DFT results

At the r²SCAN+rVV10 level, the reaction MoOCl4 → MoOCl3* + Cl* at a full inhibitor layer of trimethoxy(propyl)silane (bound by Si(nPr)(OMe)3 → SiC5H13O2* + CH2O* + ½ H2; 2.0 per nm²) on W(110) (clean surface) (1.48 nm² cell) (remark: not checked against measurements; the adsorbed precursor is ionized, so this holds only at about one per cell; the inhibitors move aside, over an unknown barrier) shows a surface reaction barrier starting from the adsorbed state of 0.45 eV. According to transition-state theory on rev-vdW-DF2//r²SCAN+rVV10, the reaction [C2H2O2]H* + RuO4 → [C2H2O2]ORuO2(OH)* at a full inhibitor layer of acetic acid (bound by AcOH + OH* → C2H3O2* + H2O; 3.4 per nm²), less one molecule per cell, on amorphous SiO2 surface bearing 4.1 OH groups per nm² (1.45 nm² cell, gas at 10 Pa) (remark: not checked against measurements; one patch of a glass that a learned potential made; the slab has a lower form; with estimated vibrations) has a kB T² d ln k/dT for the reaction from the adsorbed state at 250 °C of 1.14 eV, a log k (base 10, k in s⁻¹) for the surface reaction from the adsorbed state at 250 °C of 0.0, a log kb (base 10, backward reaction, s⁻¹) at 250 °C of -3.9 and a log10 of the reaction probability per surface collision at 250 °C of -12.9. At the HSE06 level, an O vacancy with added N near the interface of amorphous SiO2 on amorphous InGaZnO4 (model 2) (1.3 Å into the amorphous InGaZnO4 from interface 2) (remark: one site in one model) shows a spin-only total magnetic moment of the supercell, charge state -1 of 0.00 μB, a shortest interatomic distance from the N atom to a bonded neighbour, Ga, charge state -1 of 1.954 Å and an IAO-based partial atomic charge on N at total charge -1 of -1.05 e. According to ωB97M(2)//PBE0-D3(BJ), the gas-phase reaction AlMe(NH2)2 → Al(NH2)2 + Me (remark: not checked against measurements) has an enthalpy of bond dissociation at 298 K of 358.8 kJ/mol. At the r²SCAN+rVV10 level, tetragonal (P42/nmc) ZrO2 doped with 3.12 at.% C (cation basis) (stress-free, one quasi-random Zr31CO64 cell) (remark: not checked against measurements) shows a min(apc, bpc, cpc) of 5.085 Å, a middle pseudocubic lattice parameter of 5.085 Å and a long-axis lattice parameter of the pseudocubic cell of 5.192 Å. At the PBEsol level, Hf0.5Zr0.5O2, polar orthorhombic phase (Pca21) ((001) film at -3% biaxial strain, one quasi-random Hf16Zr16O64 cell, single domain, axis 1 the long one and 3 along the polarization as counted from fluorite) (remark: not checked against measurements; functionals disagree widely) shows a 33 component of the piezoelectric stress tensor e of -0.47 C/m². According to r²SCAN, GaN (P63mc) with Cd on 2.78% of the Ga sites (1.2×10²¹ cm⁻³) (periodic array of neutral dopants, at the undoped r2SCAN lattice, site symmetry 3m) (remark: not checked against measurements) has an average distance from Cd to its nearest neighbors of 2.159 Å, a shortest bond length around Cd of 2.149 Å, a longest first-neighbour distance around the cadmium atom of 2.163 Å, a displacement Δr of Cd relative to the host lattice site of 0.03 Å, a mag. moment/dopant of 0.87 μB and a mean NN distance dNN of the replaced atom (undoped host) of 1.948 Å. According to transition-state theory on optB88-vdW//r²SCAN+rVV10, the reaction [C2H3O2]* + AlMe3 → Me* + [C2H3O2]AlMe2* (AlMe3 = trimethylaluminium) at a full inhibitor layer of acetic acid (bound by AcOH + OH* → C2H3O2* + H2O; 5.4 per nm²) on amorphous Al2O3 surface bearing 7.2 OH groups per nm² (1.11 nm² cell, gas at 10 Pa) (remark: not checked against measurements; from a constrained structure, not a true saddle; one patch of a glass that a learned potential made; the product can fall back, so it assumes a further step that takes 1 s; the reference layer relaxed to a lower form; the slab has a lower form; with estimated vibrations) has a log10 of the net rate per site in s⁻¹ at 150 °C, ignoring competing reactions of -18.8, a log10 of the net rate per site in s⁻¹ at 250 °C, ignoring competing reactions of -17.5 and a log10 of the net rate per site in s⁻¹ at 350 °C, ignoring competing reactions of -17.0. According to PBEsol, the band of the up-and-down vibration of H bonded to three Ru (one mode per cell) at the reacting site after the step aniline → NHPh* + H* (aniline dissociates at a bond to H) on bare ruthenium (0001) substrate (1.0 nm² cell) (remark: not checked against measurements; the product may have lower forms) has an IR intensity per cell with the field normal to the surface of 0.2 km/mol. At the LAK + Landauer transport level, bcc Mo asymmetric Σ27 35.4° (1 -4 1)/(-11 -4 5) grain boundary with interstitial C (site ranked 1 of 67 from the most stable by a learned potential, 0.79 solute atoms per nm²) (remark: the same calculation in r2SCAN missed its lab check on pure metals' clean boundaries; the solute changed the boundary's structure) shows a ΔRA relative to the clean boundary of 0.016 fΩ m², a resistance-area product of 1.01 fΩ m², a mean probability of electron backscattering into the (1 -4 1) grain for incidence from that grain of 54.8 %, a mean probability of electron backscattering into the (-11 -4 5) grain for incidence from that grain of 53.9 % and an area-normalized Landauer conductance of 0.5366 ×10¹⁵ S/m². According to r²SCAN, the silicon-nitrogen pair (Si(Ge)–N(Ge)) in germanium-I (at the measured lattice, charge +1, C3v symmetry, atom: the defect's N, with 1 Si and 3 Ge as neighbours) has an on-site force constant along the stiffest axis (all other atoms fixed) of 10.2 eV/Å², an on-site force constant along the intermediate principal axis (all other atoms fixed) of 5.95 eV/Å² and an on-site force constant along the softest direction (all other atoms fixed) of 5.90 eV/Å². According to B2GP-PLYP-D3(BJ)//ωB97X-D3(BJ), gaseous GaH(NH3) (name: amminehydridogallium) (remark: not checked against measurements; the ion is at best metastable; a dipole-bound anion wouldn't show in this basis) has an adiabatic electron affinity (AEA) with the anion as a loose complex of fragments of -0.13 eV. At the RPBE on r²SCAN+rVV10 geometries level, a shorted capacitor of polar (Pca21) Hf0.5Zr0.5O2 (001) between O-ended IrO2(100) electrodes (8 cation planes thick, ordered alloy, rutile IrO2 strained to fit the film, abrupt single-domain model, polarization counted from cubic fluorite, polarized from bottom to top, with one O vacancy in the outermost layer at the bottom interface, one per 79 Å², neutral cell) (remark: not checked against measurements; includes a change in the film far from the defect; the film became distorted at an interface) shows an uncorrected energy cost of creating a vacancy, taking O2 at 0 K as the reference state of 1.80 eV. At the ωB97X-D3(BJ) level, the gas-phase reaction MoOCl4 + Si(OH)(OSiH3)3 → MoO(OSi(OSiH3)3)Cl3 + HCl (second reactant: a molecular model of a lone silanol; surface modeled: silica) (remark: the new group bends back onto the metal, which a surface may not allow) shows a d(Mo–O) of the new bond in the first product of 1.85 Å, a Mayer's bond order for the new molybdenum-oxygen bond in the first-listed product of 1.04 and a q_Mo (Hirshfeld, product 1) of 0.88 e. At the r²SCAN-D4/SMD//B3LYP-D4 level, the hydrolysis of the Si–Br bond of SiH3-Br in water (3 further explicit waters, in pure water, associative path) (remark: this method missed its lab check; no saddle was found, so a constrained structure stands in for it; in ωB97M-V/SMD it lies below a neighboring minimum, so is no barrier from that side) shows a first transition-state free energy referenced to the reactants at infinite separation (silicon–oxygen bond formation, 25 °C) of 18.9 kJ/mol. According to r²SCAN-D4//ωB97X-D3(BJ), gaseous SiMe2(NiPr2) (name: (diisopropylamido)dimethylsilicon) (remark: not checked against measurements) has a vertical ionization potential of 6.17 eV, an ionization energy (adiabatic) of 5.29 eV, a vertical EA of 0.01 eV, an electron affinity (adiabatic) of 0.78 eV and an anion VDE of 1.41 eV. At the ωB97X-D3(BJ) level, the gas-phase reaction MoOF4 + SiH(OSiH3)3 → MoH(OSi(OSiH3)3)F4 (second reactant: a molecular model of a hydride; surface modeled: silica) shows a Si–H distance in the product (broken bond) of 3.25 Å, a MBO(Si···H) for the cleaved bond in the product of 0.00, a product Mo-H bond length (bond formed by the reaction) of 1.65 Å, a Mayer bond order between the newly bonded Mo and H atoms in the product of 0.93, a product Si-O bond length (bond formed by the reaction) of 1.67 Å and a Mayer bond order between the newly bonded Si and O atoms in the product of 0.96. According to transition-state theory on RPBE//r²SCAN+rVV10, the reaction SiH3CH3(g) → SiH2CH3* + H* (dissociative adsorption) at two neighbouring top atoms (bare C and bare C) on otherwise H-covered (000-1) surface of 4H-SiC (0.98 nm² cell) (remark: r2SCAN+rVV10 missed its lab check on barriers; a spin crossing wasn't calculated; its electronic state is in doubt) has a lg(r/s⁻¹) per free surface site, gas → TS, 1 Torr, 1100 °C of 0.7, a lg(r/s⁻¹) per free surface site, gas → TS, 1 Torr, 1350 °C of 1.1 and a lg(r/s⁻¹) per free surface site, gas → TS, 1 Torr, 1600 °C of 1.4. According to ωB97X-D3(BJ), an intermediate in the gas-phase ligand metathesis TiBr4 + AlH3 → TiHBr3 + AlH2Br (singlet, with both the old and the new bonds) has an Al-Br internuclear distance for the bond formed in going from reactants to products of 2.42 Å and a Mayer bond order (MBO) of the Al–Br bond created during the reaction of 0.61. At the rev-vdW-DF2 level, SiOH adspecies on the Si termination of tetragonal MoSi2(112) (remark: this method missed its lab check; the surface itself rearranges) shows a formation energy E_f with respect to gaseous H2O, SiH4 and H2 of -0.97 eV. At the rev-vdW-DF2//r²SCAN+rVV10 level, the reaction Hf* + 4 F* + 2 HCl(g) → HfF2Cl2(g) + 2 HF(g) at the added Hf atom (originally bonded to 6 F) on HfF4(100) with one added HfF4 unit (1.52 nm² cell) (remark: r2SCAN+rVV10 missed its lab check on which materials etch) shows an overall reaction energy per removed atom of 1.80 eV. At the scalar-relativistic ωB97M-V level, an isolated system of one neutral iodine atom and one neutral barium atom (lowest electronic state found, relative to the separate atoms) (remark: not checked against measurements) shows a potential energy of interaction with the atoms 2.4 Å apart of -0.265 eV and a potential energy of interaction with the atoms 2.6 Å apart of -2.175 eV. According to r²SCAN on r²SCAN+rVV10 geometries, reacted atomic O (turned into H2NO (with NH2 from the slab, on Si)) on NH2/NH-terminated β-Si3N4(10-10) with 4.5 NH2 nm⁻² and 4.5 NH nm⁻² (coverage 0.76 per nm²) (remark: other products may be lower) has an adsorbate-induced vacuum level shift relative to the adsorbate-free surface of -0.03 eV. According to PBEsol on r²SCAN+rVV10 geometries, a zero-bias junction of FE Hf0.5Zr0.5O2(001) (Pca2_1) with Ti-terminated TiN(111) on both sides (8 cation planes thick, ordered alloy, rock-salt TiN strained to fit the film, abrupt single-domain model, polarization counted from cubic fluorite, with 1/2 N added for each outermost cation at its top interface, polarized away from the top interface) (remark: not checked against measurements; the film became distorted at an interface; the reference film became distorted at an interface; includes any change in the interface's reconstruction) has an energy relative to the stoichiometric interface (N2 reference at 0 K, uncorrected) of -3.50 eV per N added.